Simulation summary

α-cristobalite SiO2(101) with a single-silanol density of 4.9 nm⁻², band of the free N-H stretch of hydrogen-bonded NH2 bonded to Mo (one mode per cell) at the reacting site after the step O-MoOCl3* + NH3 → O-MoOCl2(NH2)* + HCl (earlier: MoOCl4 binds at O-H and loses Cl as HCl), simulation cell of 1.6 nm² by PBEsol (remark: not checked against measurements; the product may have lower forms) => I_IR per cell (E ⊥ surface) 22 km/mol
2×1-reconstructed (100) face of silicon with one hydrogen atom chemisorbed on every dimer atom, band of the bend of SiH bonded to three Si (2 modes per cell) at the reacting site before the step Si-H* + SiPh(OMe)3 → Si-SiPh(OMe)2* + MeOH, simulation cell of 1.2 nm² by rev-vdW-DF2 (remark: not checked against measurements) => I_IR per cell (E ⊥ surface) 0.2 km/mol
NH2/NH-terminated β-Si3N4(0001) (6.0 NH2 nm⁻², 6.0 NH nm⁻²), band of the antisymmetric C-H stretch of CH3 bonded to O (4 modes per cell) at the reacting site after the step N-H* + SiPh(OMe)3 → N-SiPh(OMe)2* + MeOH, simulation cell of 1.5 nm² by r²SCAN+rVV10 (remark: not checked against measurements; the product may have lower forms) => I_IR per cell (E ⊥ surface) 14 km/mol
amorphous InGaZnO4 surface model (OH coverage = 6.9 nm⁻²), band of the wag of SiH2 bonded to two O (one mode per cell) at the reacting site after the step O-SiH2(NEt2)* + H2O → O-SiH2(OH)* + HNEt2 (earlier: SiH2(NEt2)2 binds at O-H and loses NEt2 as HNEt2), simulation cell of 1.2 nm² by rev-vdW-DF2 (remark: not checked against measurements; one small patch, and a learned potential made the glass; the product may have lower forms) => I_IR per cell (E ⊥ surface) 0.5 km/mol